Simulation summary

[MS-PBEl] YLaP2(11-20) [R-3m], thickness t = 10.2 Å: density of states within about 0.2 eV of the Fermi energy = 0.248 states/eV per atom
[r2SCAN] AuNiPd2(10-10) [R-3m], thickness t = 4.0 Å: density of states within about 0.2 eV of the Fermi energy = 0.653 states/eV per atom, spin polarization P close to the Fermi level = -45.46 %, largest on-site spin moment = 1.246 μ_B